DFT results

C1 V2 in #164; PBEsol+DMFT; largest lasting moment of a d shell in the paramagnet: 0.101 μB; largest instantaneous moment of a d shell: 1.770 μB; mass enhancement of the quasiparticles: 1.210